Within r2SCAN meta-GGA, the (0001) AgTi12B6O6N6 surface (P-62m) is found to have a surface energy of 0.37 J/m2.